With embedded-cluster CASCI(3,5) on r2SCAN orbitals, we obtain for K2LiAlF6:Cr³⁺ at 7 GPa a ²E excitation energy of 1.947 eV, a ⁴T_2 vertical excitation energy of 1.974 eV, a Stokes shift of the quartet T2 excited state of 0.327 eV and an emission energy Eem of 1.648 eV.